Calculated properties

According to HSE06 ΔSCF on r2SCAN geometries, the complex formed by beryllium substituting for silicon and the hydrogen interstitial in 4H-carborundum (P6_3mc) (4H polytype, charge -1, on the Si site with 4 C at 1.89 to 1.90 Å, atom: C with 1 Be at 1.79 Å and 3 Si at 1.85 Å, 1.8 Å from the defect) (remark: such values missed their lab check) has a C 1s BE shift referenced to the same crystallographic site in the pristine host of -1.15 eV and a C 1s XPS chemical shift vs. the mean of all carbon sites in the defect-free crystal of -1.13 eV. According to r2SCAN ΔSCF on r2SCAN+rVV10 geometries, a C atom (in a molecule with no bond to the surface; bonded to 3 H and N; one of 2 alike) of intact adsorbed 1,3-dimethylimidazol-2-ylidene on Si(100)-(2×1) with every dimer capped by one OH and one H, the OH groups aligned on one side of the row (coverage 0.85 × 10¹⁴ cm⁻²) (remark: not checked against measurements; the surface is metastable, as it has a lower form; at best metastable, as a reacted form is lower) has a core-level C 1s binding-energy shift (relative to C bonded to 3 H and N in gaseous IMe) of -0.27 eV, an initial-state part of the C 1s shift (relative to C bonded to 3 H and N in gaseous IMe) of 0.98 eV and a final-state (screening) part of the C 1s shift (relative to C bonded to 3 H and N in gaseous IMe) of -1.25 eV. At the PBEsol ΔSCF on r2SCAN+rVV10 geometries level, a C atom (bonded to 3 H and N; one of 6 alike) of intact adsorbed HfCp(NMe2)3 on hydroxylated m-ZrO2(-111) at a bridging OH coverage of 4.5 nm⁻² (coverage 0.75 × 10¹⁴ cm⁻²) (remark: not checked against measurements; partly dissociated, with a bond stretched by over 18%; at best metastable, as a reacted form is lower; a bond of the surface opens) shows a ΔBE(C 1s) vs. C bonded to 3 H and 1 N in HfCp(NMe2)3(g) of -1.14 eV. At the r2SCAN ΔSCF on r2SCAN+rVV10 geometries level, a C atom (in a molecule with no bond to the surface; bonded to 3 H and O) of intact adsorbed Hf(MeCp)2Me(OMe) on CH3-terminated amorphous SiO2 (4.1 Si-CH3 nm⁻²) (coverage 0.69 × 10¹⁴ cm⁻²) (remark: not checked against measurements; one small patch, and a learned potential made the glass) shows a core-level C 1s binding-energy shift (relative to C bonded to 3 H and O in gaseous Hf(MeCp)2Me(OMe)) of -1.27 eV, an initial-state part of the C 1s shift (relative to C bonded to 3 H and O in gaseous Hf(MeCp)2Me(OMe)) of -0.38 eV and a final-state (screening) part of the C 1s shift (relative to C bonded to 3 H and O in gaseous Hf(MeCp)2Me(OMe)) of -0.89 eV. According to HSE06 ΔSCF on r2SCAN+rVV10 geometries, a C atom (in C12H33N4Zr; bonded to 2 H, N and C; one of 4 alike) of reacted Zr(NEtMe)4 (turned into C12H33N4Zr (with H from the slab, on Ga and O)) on amorphous InGaZnO4 with 6.9 OH per nm² (coverage 0.43 per nm²) (remark: not checked against measurements; one small patch, and a learned potential made the glass; the surface is metastable, as it has a lower form; other products may be lower) has a C 1s CLS relative to the free Zr(NEtMe)4 molecule, C bound to 2 H, N and C of -0.50 eV. According to r2SCAN ΔSCF on r2SCAN+rVV10 geometries, a C atom (in C11H18OTi; bonded to 3 H and O) of the adsorbed product of the step O-H* + O-Ti(C5Me5)(OMe)2* → (O)2Ti(C5Me5)(OMe)* + MeOH (earlier: Ti(C5Me5)(OMe)3 binds at O-H and loses OMe as MeOH) on OH-terminated anatase TiO2(001) (4.7 terminal OH nm⁻²) (coverage 0.78 × 10¹⁴ cm⁻²) (remark: not checked against measurements; the real surface's full reconstruction is left out; the product may have lower forms) has a core-level C 1s binding-energy shift (relative to C bonded to 3 H and O in gaseous Ti(C5Me5)(OMe)3) of 0.35 eV, an initial-state part of the C 1s shift (relative to C bonded to 3 H and O in gaseous Ti(C5Me5)(OMe)3) of 1.44 eV and a final-state (screening) part of the C 1s shift (relative to C bonded to 3 H and O in gaseous Ti(C5Me5)(OMe)3) of -1.09 eV. According to PBEsol ΔSCF on r2SCAN+rVV10 geometries, a C atom (in C5H7O; bonded to 3 H and C; one of 2 alike) of reacted acetylacetone (enol) (split into C5H7O (on Ta) and OH (on Ta)) on bare cubic TaN(100), distorted (coverage 0.65 per nm²) (remark: not checked against measurements; the thin slab distorts; the surface is metastable, as it has a lower form; the slab is probably too thin, so it may be 0.4 eV off; other products may be lower) has a core-level C 1s binding-energy shift (relative to C bonded to 3 H and C in gaseous Hacac, a mean over 2 such atoms, after adding the adsorbate-free surface's work function) of -2.84 eV. At the HSE06 ΔSCF on r2SCAN+rVV10 geometries level, a C atom (in C2H6Al; bonded to 3 H and Al) of the adsorbed product of the step AlMe3 → AlMe2* + Me* on clean wz-ZnO(10-10) surface (coverage 0.75 × 10¹⁴ cm⁻²) (remark: not checked against measurements; the product may have lower forms) shows a ΔE_B(C 1s) relative to gaseous Me3Al (reference C bound to 3 H and Al) of -0.77 eV. At the HSE06 ΔSCF on r2SCAN+rVV10 geometries level, a C atom (bonded to H, O and 2 C) of intact adsorbed iPrOH on bare monoclinic HfO2(001) (coverage 0.95 per nm²) (remark: not checked against measurements; the surface is metastable, as it has a lower form; at best metastable, as a reacted form is lower; a bond of the surface opens) shows a C 1s ΔBE relative to C bonded to H, O and 2 C in gaseous isopropyl alcohol of 0.47 eV. At the r2SCAN ΔSCF on r2SCAN+rVV10 geometries level, a C atom (bonded to H, 2 C and Ru; one of 5 alike) of intact adsorbed RuCpEt(CO)2 on adsorbate-free Cu (111) facet (coverage 1.14 × 10¹⁴ cm⁻²) (remark: not checked against measurements; a charge-transfer final state, so the main line may lie higher) shows a core-level C 1s binding-energy shift (relative to C bonded to H, 2 C and Ru in gaseous RuCpEt(CO)2, after adding the adsorbate-free surface's work function) of -0.63 eV and a final-state (screening) part of the C 1s shift (relative to C bonded to H, 2 C and Ru in gaseous RuCpEt(CO)2, after adding the adsorbate-free surface's work function) of -1.91 eV. At the HSE06 ΔSCF on r2SCAN+rVV10 geometries level, a C atom (in a molecule with no bond to the surface; bonded to 3 H and O) of intact adsorbed Hf(MeCp)2Me(OMe) on NH2/NH-terminated β-Si3N4(0001) with 6.0 NH2 nm⁻² and 6.0 NH nm⁻² (coverage 0.67 × 10¹⁴ cm⁻²) (remark: not checked against measurements) shows a core-level C 1s binding-energy shift (relative to C bonded to 3 H and O in gaseous Hf(MeCp)2Me(OMe)) of -1.33 eV. According to r2SCAN ΔSCF on r2SCAN+rVV10 geometries, a C atom (in a molecule with no bond to the surface; bonded to 3 C and Pt) of intact adsorbed Pt(MeCp)Me3 on hydroxylated α-Al2O3(0001) (15.3 bridging OH/nm²) (coverage 0.73 × 10¹⁴ cm⁻²) (remark: not checked against measurements) has a core-level C 1s binding-energy shift (relative to C bonded to 3 C and Pt in gaseous Pt(MeCp)Me3) of -0.83 eV, an initial-state part of the C 1s shift (relative to C bonded to 3 C and Pt in gaseous Pt(MeCp)Me3) of -0.12 eV and a final-state (screening) part of the C 1s shift (relative to C bonded to 3 C and Pt in gaseous Pt(MeCp)Me3) of -0.71 eV. At the r2SCAN ΔSCF on HSE06 geometries level, a C atom (bonded to 4 Si at 1.83 to 1.90 Å; 2.2 Å from the defect's centre; 4.0 Å into the 4H-SiC from the interface at the Si face (0001) of 4H-SiC) at interstitial H (charge -1; 2.5 Å into the 4H-SiC from the interface at the Si face (0001) of 4H-SiC) in a stack of nitrided SiO2 on the polar faces of 4H-SiC (remark: atoms' shifts narrowly missed their lab check; one small model of the interface) shows a defect-induced shift in the C 1s binding energy of the same atom of -0.74 eV. According to HSE06 ΔSCF on r2SCAN+rVV10 geometries, a C atom (in C2H5Zn; bonded to 2 H, C and Zn) of reacted ZnEt2 (split into C2H5Zn (on Ge) and C2H5 (on Si)) on clean, dimerized Si0.5Ge0.5(100) with p(2x2) dimer buckling (coverage 0.82 × 10¹⁴ cm⁻²) (remark: not checked against measurements; one random arrangement of the alloy; other products may be lower) has a carbon 1s core-level binding energy shift relative to C with 2 H, C and Zn neighbours in gaseous diethylzinc of -0.69 eV. According to r2SCAN ΔSCF on r2SCAN+rVV10 geometries, a C atom (bonded to H and 2 C; one of 2 alike) of intact adsorbed MgCp2 on clean Ge(100)-p(2×2) with buckled dimers (coverage 0.78 × 10¹⁴ cm⁻²) (remark: not checked against measurements; partly dissociated, with a bond stretched by over 18%; less sure, as electrons probably drifted into a level that the hole pulls down) has a ΔBE(C 1s) vs. C bonded to H, 2 C and Mg in MgCp2(g) of -1.07 eV and a final-state (screening) contribution to the C 1s binding-energy shift relative to C bonded to H, 2 C and Mg in gaseous MgCp2 of -2.17 eV. According to PBEsol ΔSCF on r2SCAN+rVV10 geometries, a C atom (in CH3; bonded to 3 H, and to Al of the surface) of the adsorbed product of the step GaMe3 → GaMe2* + Me* on adsorbate-free Al (111) facet (coverage 0.91 × 10¹⁴ cm⁻²) (remark: not checked against measurements; the product may have lower forms) has a work-function-corrected C 1s BE shift (adsorbate-free surface Φ added) relative to C coordinated to 3 H and one Ga in trimethylgallium (TMG) vapor of -2.37 eV. At the PBEsol ΔSCF on r2SCAN+rVV10 geometries level, a C atom (in C5HF6O2, which has no bond to the surface; bonded to O and 2 C; one of 2 alike) of reacted hexafluoroacetylacetone (enol) (split into C5HF6O2 (with no bond to the surface) and H (on N)) on (3NH2 + NH3)/AlN(0001) with one adsorbate on each top-layer Al (coverage 1.00 × 10¹⁴ cm⁻²) (remark: not checked against measurements; the slab has an unscreened polarization field; other products may be lower) shows a core-level C 1s binding-energy shift (relative to C bonded to O and 2 C in gaseous Hhfac, a mean over 2 such atoms) of -3.47 eV. According to PBEsol ΔSCF on r2SCAN+rVV10 geometries, a C atom (in C2H6N; bonded to 3 H and N; one of 2 alike) of the adsorbed product of the step Hf(NMe2)4 → Hf(NMe2)3* + NMe2* on adsorbate-free Mo (110) facet (coverage 0.89 × 10¹⁴ cm⁻²) (remark: not checked against measurements; the product may have lower forms) has a core-level C 1s binding-energy shift (relative to C bonded to 3 H and N in gaseous Hf(NMe2)4, a mean over 8 such atoms, after adding the adsorbate-free surface's work function) of -0.80 eV. According to r2SCAN ΔSCF on r2SCAN+rVV10 geometries, a C atom (in C5HF6O2; bonded to O and 2 C; one of 2 alike) of reacted hexafluoroacetylacetone (enol) (split into C5HF6O2 (on Mg) and H (on O)) on pristine MgO(100) (coverage 0.71 × 10¹⁴ cm⁻²) (remark: not checked against measurements; other products may be lower; less sure, as electrons probably drifted into a level that the hole pulls down) has a core-level C 1s binding-energy shift (relative to C bonded to O and 2 C in gaseous Hhfac, a mean over 2 such atoms) of -2.17 eV and a final-state (screening) part of the C 1s shift (relative to C bonded to O and 2 C in gaseous Hhfac, a mean over 2 such atoms) of -1.31 eV. At the RPBE ΔSCF on r2SCAN+rVV10 geometries level, a C atom (bonded to 3 H and Al) of intact adsorbed AlMeCl2 on Ru(0001)-p(2×2)-O (θ = 1/4, hcp sites) (coverage 0.99 × 10¹⁴ cm⁻²) (remark: not checked against measurements; the hole is probably overscreened in this small cell) shows a core-level C 1s binding-energy shift (relative to C bonded to 3 H and Al in gaseous AlMeCl2, after adding the adsorbate-free surface's work function) of -1.48 eV. At the RPBE ΔSCF on r2SCAN+rVV10 geometries level, a C atom (bonded to 3 F and C) of intact adsorbed CF3COOH on adsorbate-free W (110) facet (coverage 0.88 × 10¹⁴ cm⁻²) (remark: not checked against measurements) shows an E_B(C 1s) + Φ(adsorbate-free surface) − E_B(C 1s, C bonded to 3 F and C in CF3COOH gas) of -2.56 eV. According to r2SCAN ΔSCF on r2SCAN+rVV10 geometries, a C atom (bonded to 3 H and C; C-C 1.52 Å; one of 2 alike) of intact adsorbed tBuNH2 on Ir(111)-(2×2)-O (θ = 1/4, fcc sites) (coverage 0.98 × 10¹⁴ cm⁻²) (remark: not checked against measurements) has a core-level C 1s binding-energy shift (relative to C bonded to 3 H and C in gaseous tBuNH2, after adding the adsorbate-free surface's work function) of -0.33 eV, an initial-state part of the C 1s shift (relative to C bonded to 3 H and C in gaseous tBuNH2, after adding the adsorbate-free surface's work function) of 1.37 eV and a final-state (screening) part of the C 1s shift (relative to C bonded to 3 H and C in gaseous tBuNH2, after adding the adsorbate-free surface's work function) of -1.70 eV. According to r2SCAN ΔSCF on r2SCAN+rVV10 geometries, a C atom (in C6H14NSi; bonded to H, N and 2 C; one of 2 alike) of reacted SiH3(NiPr2) (split into C6H14NSi (on Pd) and 3 × H (on Pd)) on bare Pd(111) (coverage 0.95 per nm²) (remark: not checked against measurements; other products may be lower; the hole is probably overscreened in this small cell; a charge-transfer final state, so the main line may lie higher) has a core-level C 1s binding-energy shift (relative to C bonded to H, N and 2 C in gaseous SiH3(NiPr2), after adding the adsorbate-free surface's work function) of -0.25 eV and a final-state (screening) part of the C 1s shift (relative to C bonded to H, N and 2 C in gaseous SiH3(NiPr2), after adding the adsorbate-free surface's work function) of -1.56 eV. According to CCSD(T) with a fixed core hole on r2SCAN+rVV10 geometries, a C atom (bonded to N and 3 C) of gaseous tert-butylamine (tBuNH2) (free molecule) has a C 1s XPS peak shift in binding energy, referenced to C with 4 bonded H neighbours in CH4 vapour of 0.52 eV. At the r2SCAN ΔSCF on r2SCAN+rVV10 geometries level, a C atom (bonded to 3 H and C; one of 2 alike) of intact adsorbed AlMe2(OiPr) on TiN(111), with a full layer of NH in the places of the next N (coverage 1.08 per nm²) (remark: not checked against measurements; an idealized termination; the hole is probably overscreened in this small cell) shows a core-level C 1s binding-energy shift (relative to C bonded to 3 H and C in gaseous AlMe2(OiPr), after adding the adsorbate-free surface's work function) of -2.23 eV and a final-state (screening) part of the C 1s shift (relative to C bonded to 3 H and C in gaseous AlMe2(OiPr), after adding the adsorbate-free surface's work function) of -1.17 eV. According to r2SCAN ΔSCF on r2SCAN+rVV10 geometries, a C atom (in C2H5O; bonded to 3 H and C) of reacted EtOH (split into C2H5O (on C) and H (on C)) on symmetrically dimerized bare diamond(100)(2×1) surface (coverage 0.99 × 10¹⁴ cm⁻²) (remark: not checked against measurements; other products may be lower) has a C 1s XPS binding-energy shift relative to C bonded to 3 H and C in ethanol vapor of -0.36 eV, an initial-state part of the C 1s shift (relative to C bonded to 3 H and C in gaseous EtOH) of 0.90 eV and a final-state (screening) part of the C 1s shift (relative to C bonded to 3 H and C in gaseous EtOH) of -1.26 eV. According to RPBE ΔSCF on r2SCAN+rVV10 geometries, a C atom (bonded to 3 H and C) of intact adsorbed HNEtMe on adsorbate-free Rh (111) facet (coverage 1.01 × 10¹⁴ cm⁻²) (remark: not checked against measurements) has a core-level C 1s binding-energy shift (relative to C bonded to 3 H and C in gaseous HNEtMe, after adding the adsorbate-free surface's work function) of -0.96 eV.